Simulation summary

Compound, Case, Functional, Calculated band gap [eV], measured
wurtzite LiF, -1% equibiaxial strain in (0001), PBE0@PBE, 10.73, unstrained LiF (Fm-3m): band gap = 14.2 eV (bulk)